Calculated properties

## Ca3Ni2Zn2Sb4 (calcium nickel zinc antimonide) in No. 164, Cu replacing Zn (Cu_Zn), 1 in 6
PET-MAD-S 1.6 (machine-learned potential) results
substitution energy: 0.7 eV

## Ca-Pt-Pd-Al compound CaPtPdAl2 in No. 129, neutral interstitial Ca (Ca_i), 30-atom cell
DFT (r2SCAN) results
density of states within about 0.4 eV of the Fermi level: 0.418 states/eV per atom

## Ba3SrHf2Se8 in Pm
evGW@r2SCAN results
calculated band gap: 3.5 eV

## Sc-Ni-Ga compound Sc3Ni2Ga in No. 123
DFT (r2SCAN) results
density of states within about 0.2 eV of the Fermi level: 0.609 states/eV per atom

## Mo-Co-Ga compound MoCoGa in No. 107, neutral Mo antisite on the Ga site (Mo_Ga), 27-atom cell
DFT (PBEsol) results
density of states within about 0.4 eV of the Fermi level: 0.735 states/eV per atom
spin polarisation near the Fermi level: 7.16 %
largest spin moment on one atom: 0.491 μB

## Sc2HfPd3Ge3 (scandium hafnium palladium germanide) in No. 38, (110) slab, 3.7 Å film
PET-MAD-S 1.6 (machine-learned potential) results
surface energy: 1.8 J/m²

## Ca-Ag-Sn compound CaAg2Sn2 in No. 69
MS-PBEl results
density of states within about 0.4 eV of the Fermi level: 0.374 states/eV per atom

## La-Y-Os compound LaYOs4 in No. 216, Lu replacing Y (Lu_Y), 1 in 4
DFT (r2SCAN) results
substitution energy: 0.0 eV